DFT results

formula & case & method & remark & E(0/+) - E$_{VBM}$ [eV] & E$_{CBM}$ - E(0/+) [eV] \\
\hline
cuprite (dicopper oxide) & Zn$_{\mathrm{Cu}}$, net spin 0 μB at charge +1 and 1 μB at charge 0 & HISS & this method missed its lab check & 1.91 & 0.94 \\